## Mg₅TaO₆ [#12]
r2SCAN+rVV10 results
remark: doubtful: a missing or small moment may come from starting with too little spin, or none
theoretical band gap: 0.0 eV